Calculations on intermetallic La$_{6}$Pt$_{5}$Au (No. 12) with r²SCAN yield a product of resistivity and electron mean free path along the least favourable axis of 17.4 ×10⁻¹⁶ Ω m².

Calculations on Ca4Au3Ge (I4/mmm) with r²SCAN yield a product of resistivity and electron mean free path along the least favourable axis of 44.0 ×10⁻¹⁶ Ω m².

Calculations on intermetallic Ni$_{8}$Ir$_{2}$Zn (No. 12) with r²SCAN yield a product of resistivity and electron mean free path along the least favourable axis of 15.7 ×10⁻¹⁶ Ω m² and a spin polarization P of the electric current of 43 %.

With r²SCAN, we obtain for RhIrPt2 (P4mm) a product of resistivity and electron mean free path along the least favourable axis of 7.23 ×10⁻¹⁶ Ω m².

With r²SCAN, we obtain for intermetallic V$_{11}$Fe (No. 71) a product of resistivity and electron mean free path along the least favourable axis of 7.81 ×10⁻¹⁶ Ω m² and a spin polarization P of the electric current of 21 %.

With r²SCAN, we obtain for ThPt3Si (I4mm) a product of resistivity and electron mean free path along the least favourable axis of 23.7 ×10⁻¹⁶ Ω m².

Calculations on intermetallic VCo$_{5}$Pt$_{6}$ (No. 71) with r²SCAN yield a product of resistivity and electron mean free path along the least favourable axis of 18.1 ×10⁻¹⁶ Ω m² and a spin polarization P of the electric current of 47 %.

Calculations on the scandium hafnium zirconium nitride Sc$_{3}$Hf$_{2}$ZrN$_{6}$ (No. 12) with r²SCAN yield a product of resistivity and electron mean free path along the least favourable axis of 11.8 ×10⁻¹⁶ Ω m².

With r²SCAN, we obtain for the lanthanum cobalt carbide La$_{4}$Co$_{3}$C$_{5}$ (No. 12) a product of resistivity and electron mean free path along the least favourable axis of 63.8 ×10⁻¹⁶ Ω m².

Calculations on PdAuSn4 (P4/mmm) with r²SCAN yield a product of resistivity and electron mean free path along the least favourable axis of 11.7 ×10⁻¹⁶ Ω m².

Calculations on intermetallic Sr$_{5}$Ag$_{4}$Zn (No. 123) with r²SCAN yield a product of resistivity and electron mean free path along the least favourable axis of 17.5 ×10⁻¹⁶ Ω m².

With r²SCAN, we obtain for the scandium gold tin nitride Sc$_{4}$AuSnN$_{2}$ (No. 187) a product of resistivity and electron mean free path along the least favourable axis of 119 ×10⁻¹⁶ Ω m².